Calculated properties

r2SCAN predicts that the (110) surface plane of CaCu3Co4O12 (calcium copper cobalt oxide) [Im-3] has a surface energy of 1.21 J/m2.
r2SCAN gives MgNbB4 (magnesium niobium boride) [P6/mmm] a magnetic moment of 0.00 μB/atom.
r2SCAN predicts that Cs2K2O (cesium potassium oxide) [Cmcm] has a formation energy of -0.57 eV/atom.
r2SCAN predicts that the (20-1) surface plane of Li6Pd5As (lithium palladium arsenide) [P2/m] has a surface energy of 1.02 J/m2.
TASK gives In3Ga4AlSe12S8 [P1] a theoretical band gap of 2.16 eV.
r2SCAN gives Mn3Al2Si4 (manganese aluminum silicide) [C2] (remark: the magnetic order is undecided) a magnetic moment of 0.11 μB/atom.
r2SCAN predicts that ordered ZnSe0.5S0.5 (112) [P-4m2] has a surface energy of 0.47 J/m2.
r2SCAN+D4 gives SbOF [P2_12_12_1] (remark: with a line 66% as strong at 281 cm⁻¹) a strongest Raman line above 50 cm⁻¹ of 423 cm⁻¹.
r2SCAN gives CdZnSiSe4 [P222] (carriers: holes, per-atom: 0.1) a superconducting temperature with 0.1 holes per atom in r2SCAN of 0.4 K, a superconducting temperature by anisotropic theory with 0.1 holes per atom in r2SCAN of 0.5 K, an electron-phonon coupling λ with 0.1 holes per atom in r2SCAN of 0.41 and a logarithmic mean energy of the phonons that couple with 0.1 holes per atom in r2SCAN of 9.2 meV.
Boltzmann equation in PET-MAD, on a structure that the potential relaxed and DFT didn't gives CaOs2O6 [P-31m] (temperature: 300, grain: 50) a mean lattice thermal conductivity at 300 K by the Boltzmann equation in a learned potential of 6.70 W/(m K), a lattice thermal conductivity in its best direction at 300 K by the Boltzmann equation in a learned potential of 8.55 W/(m K), a lattice thermal conductivity in its worst direction at 300 K by the Boltzmann equation in a learned potential of 3.00 W/(m K), a ratio of the best direction's lattice thermal conductivity to the worst's at 300 K by the Boltzmann equation in a learned potential of 2.85, a mean lattice thermal conductivity with one isotope of each element at 300 K by the Boltzmann equation in a learned potential of 6.75 W/(m K) and a mean width of the phonons, as a share of their frequency, at 300 K by the Boltzmann equation in a learned potential of 1.75 %.
r2SCAN gives ThOsSb3 (thorium osmium antimonide) [Pbcm] a magnetic moment of 0.00 μB/atom.
r2SCANh gives CsCdAuTe2 (cesium cadmium gold telluride) [Cccm] a theoretical least direct gap of 3.03 eV, a theoretical band gap with spin-orbit coupling of 2.48 eV, a density of 6.19 g/cm³ and an energy above competing phases of 5 meV/atom.